First-principles data

According to HISS, Ga$_3$AgPt$_2$Pd$_2$La$_2$ (I2$_1$2$_1$2$_1$) has a calculated band-gap energy of 0.00 eV. According to HSE06 hybrid DFT, the neutral $\mathrm{Mg_{i}}$ defect in Sr-Mg-Ag-Zn compound SrMg$_4$AgZn$_2$ (R-3m) (32-site supercell) has an average DOS within approximately ±0.4 eV of the Fermi level of 0.353 states/eV per atom.